Calculated properties

Q: What does r2SCAN+rVV10//rev-vdW-DF2 give for HF adsorbed on Al-terminated θ-CuAl2(001) (remark: the same calculation in rev-vdW-DF2 missed its lab check on binding energies; some starts fell apart, so it may be short-lived)?
A: The harmonic free energy of adsorption at 10 Pa (200 °C) is 0.69 eV, the harmonic free energy of adsorption at 10 Pa (300 °C) is 0.89 eV and the harmonic free energy of adsorption at 10 Pa (400 °C) is 1.09 eV.

Q: What does ωB97M-V/SMD//B3LYP-D4 with no outer waters give for [Hf(NO3)(OH)(H2O)5]²⁺ in aqueous solution (dodecahedral, singlet, ligand bound by 2 O; ligand, in any protonation state: nitrate)?
A: The intrinsic atomic orbital charge on Hf is 1.80 e, the intrinsic atomic orbital charge on the NO3 ligand is -0.55 e, the intrinsic atomic orbital charge on the hydroxide ligand is -0.40 e, the mean intrinsic atomic orbital charge per water ligand is 0.23 e and the intrinsic atomic orbital charge on the most positive H is 0.457 e.

Task: estimate the rev-vdW-DF2 result for the band of the O-H stretch of OH bonded to Si (2 modes per cell) at the reacting site before the step O-H* + SiHCl3 → O-SiHCl2* + HCl on a-SiO2 (4.1 OH/nm²) (lateral cell size 1.5 nm²) (remark: not checked against measurements; one small patch, and a learned potential made the glass).
Answer: infrared intensity (per cell, field normal to the surface) 61 km/mol

Q: What does RPBE ΔSCF on r2SCAN+rVV10 geometries give for an N atom (bonded to 2 C and Si) of intact adsorbed SiH3(NiPr2) on bare Ru(0001) (coverage 0.99 per nm²) (remark: not checked against measurements; at best metastable, as a reacted form is lower)?
A: The core-level N 1s binding-energy shift (relative to N bonded to 2 C and Si in gaseous SiH3(NiPr2), after adding the adsorbate-free surface's work function) is -0.49 eV.

Task: estimate the PBEsol + Boltzmann transport result for orthorhombic NbRh in Pmma (remark: the same calculation in r2SCAN missed its lab check; the lattice has imaginary phonons at 295 K in one or more functionals; the mean free path is too short for Boltzmann transport to be reliable).
Answer: phonon-limited resistivity at 673 K (along a) 114 μΩ cm, phonon-limited resistivity at 673 K (along b) 69.6 μΩ cm, phonon-limited resistivity at 673 K (along c) 57.9 μΩ cm and phonon-limited resistivity at 673 K (averaged over directions) 74.3 μΩ cm

Q: What does r2SCAN+rVV10 give for the reaction Si-CH3 + H2O → Si-OH + CH4 of one molecule with one Si-CH3 bond in porous organosilica glass (SiCOH) with Me/Si = 2/3 (simulation cell: Si27C18O45H54) (at one 1.84 Å bond picked for a low product, with the attacked Si bonded to 3 O and 1 C, and the leaving C to 3 H and 1 Si at angles of 110°, 111° and 111° to the bond, in the product) (remark: the glass is a bond-switching model)?
A: The Bader charge of the attacked Si is 3.26 e and the Bader charge of the molecule's O is -1.47 e.

Task: estimate the r²SCAN result for Si3Ge (space group P-4m2) in which Al replaces 2.08% of the Ge atoms (2.5×10²⁰ cm⁻³) (neutral dopants arranged periodically in an ordered alloy, fixed undoped r2SCAN cell, without spin-orbit interaction) (remark: not checked against measurements).
Answer: number of free holes per dopant 1

Task: estimate the RPBE//rev-vdW-DF2 result for the dissociation step *Al(CH3)3 → *Al(CH3)2 + *CH3 on the (111) facet of Rh (remark: this method puts whole depositions too far uphill).
Answer: reaction energy (each species adsorbed separately) -0.15 eV

Task: estimate the scalar-relativistic Hartree-Fock result for the tin–gold neutral-atom pair in isolation (head-on impact, CM-frame energies, lowest electronic state obtained) (remark: not checked against measurements).
Answer: distance of closest approach (at 1 eV) 2.124 Å, distance of closest approach (at 3 eV) 1.998 Å, distance of closest approach (at 10 eV) 1.789 Å, distance of closest approach (at 30 eV) 1.555 Å, distance of closest approach (at 100 eV) 1.280 Å and distance of closest approach (at 300 eV) 1.022 Å

Q: What does r2SCAN+rVV10 give for the reaction [C2H3O2]* + Hf(NMe2)4 → NMe2* + [C2H3O2]Hf(NMe2)3* (Hf(NMe2)4 = tetrakis(dimethylamido)hafnium) at a full inhibitor layer of acetic acid (bound by AcOH + OH* → C2H3O2* + H2O; 4.1 per nm²) on a-MoO3 with 4.1 OH/nm² (Mo native oxide model) (lateral cell area: 1.46 nm²) (remark: not checked against measurements; a lower path may exist; a structure isn't fully relaxed; from a constrained structure, not a true saddle; one patch of a glass that a learned potential made; the reference layer relaxed to a lower form)?
A: The transition-state energy (relative to the separated reactants) is -1.29 eV.

Task: estimate the r²SCAN result for interstitial O in amorphous In-Ga-Zn oxide (In:Ga:Zn = 3:1:2) (at a site where it rests at charge 0 as a peroxide ion, with O bonded to In at 2.15 Å, In at 2.17 Å, and O bonded to Zn at 2.00 Å, In at 2.26 Å) (remark: a learned potential made the glass; not checked against measurements, and a related check on crystals missed; a single hole may be bound too weakly; one site in one model).
Answer: transition level below conduction band (0/-1) 0.69 eV, transition level below conduction band (-1/-2) 0.66 eV, transition level above valence band (0/-1) 0.45 eV and transition level above valence band (-1/-2) 0.49 eV

Task: estimate the LAK ΔSCF on r2SCAN geometries result for an O atom (neighbours Ga at 1.96 Å (which has 5 O), Zn at 1.97 Å (4 O), Zn at 1.98 Å (5 O), Zn at 2.06 Å (4 O); 3.55 Å from the defect) at an O vacancy (charge 0; the missing O was bonded to 1 In, 1 Ga and 2 Zn; nearest metals Ga at 1.4 Å, Zn at 1.4 Å, In at 2.5 Å, Zn at 2.7 Å and Zn at 3.4 Å) in amorphous phase of In-Ga-Zn-O with 1:3:2 cation stoichiometry (remark: not checked against measurements; a learned potential made the glass).
Answer: core-level O 1s binding-energy shift (relative to its element's mean in the defect-free film) -0.61 eV

Q: What does HSE give for O-deficient t-ZrO2 (P42/nmc) with 1.56% of O sites vacant and uncompensated (Zr32O63 supercell, zero stress) (remark: not checked against measurements)?
A: The mean optical permittivity is 4.91.

Task: estimate the ωB97M-V//ωB97X-D3(BJ) result for gaseous MoO(NMe2)⁺ (cation of: (dimethylamido)oxomolybdenum).
Answer: ground-state spin multiplicity 3

Q: What does r²SCAN give for an In atom (bonded to 6 O; 3.10 Å from the defect) at interstitial H (charge +1; as a hydroxyl; nearest metals In at 2.5 Å, In at 2.6 Å, In at 2.8 Å, Ga at 3.1 Å and In at 3.1 Å) in amorphous phase of In-Ga-Zn-O with 4:1:1 cation stoichiometry (remark: such values missed their lab check, which had only other elements; a learned potential made the glass)?
A: The quadrupole coupling C_Q of ¹¹⁵In is -141 MHz and the field-gradient asymmetry η is 0.28.

Task: estimate the ωB97M-V without VV10//ωB97X-D3(BJ) result for gaseous MoCl3(NEt2) (name: trichloro(diethylamido)molybdenum) (remark: not checked against measurements).
Answer: mean static electronic polarizability 21.6 Å³